Q: What does r2SCANh give for Ba₃AlInO₆ (space group Cmcm) (remark: doubtful: it includes the strain energy of another functional's geometry)?
A: The mixing enthalpy with respect to I4/mmm Ba₃In₂O₆ and I4/mmm Ba₃Al₂O₆ is -15.47 meV/atom.